First-principles data

1. low-density a-InGaZnO4 (ρ = 4.75 g/cm³), O atom (bonded to 1 In, 1 Ga and 1 Zn at 1.86 to 2.05 Å), defect-free, quenched sample 2: r2SCAN with semicore states (remark: such values missed their lab check; a learned potential made the glass) quadrupole coupling C_Q of ¹⁷O 4.64 MHz